r²SCAN predicts that a neutral Pd vacancy (8-fold site) in Pd2Te3 (space group R-3) (40-atom cell, Pd-rich) (remark: doubtful) has a ΔEf of 0.44 eV.
r²SCAN predicts that oxygen-site sulfur (SO) (site 2 of 4) in Ga2GeO5 (space group Pnnm) (1 out of 20) has a calculated width of the largest electronic gap close to EF of 2.749 eV and a calculated energy gap between occupied and unoccupied states of 2.749 eV.
HISS gives PtPdSi2 (space group Pmn2_1) a calculated energy band gap of 0.00 eV.
vdW-DF-cx predicts that a freestanding sheet of PtLaI (space group P-3m1) (2 ML) has a conduction band minimum below the vacuum level of 3.83 eV.
GGA-PBEsol predicts that Ni6PdFe3 (space group P2_1/m) (remark: without LO-TO splitting) has a highest Γ-point phonon frequency of 289 cm^-1.
r²SCAN gives the (10-10) face of Sn5Mg (space group P-62m) (d_slab = 9.8 Å) a density of states within about 0.2 eV of the Fermi energy of 0.417 states/eV per atom.
DD-RSH-CAM predicts that palladium-site iron (FePd) in PdPbF4 (space group I4/mcm) (1 out of 4) (remark: doubtful) has a calculated width of the largest electronic gap close to EF of 4.618 eV.
PET-OMat-S (machine-learned potential) gives Ir3Co (space group I4/mmm) a V/N of 13.6 A^3/atom.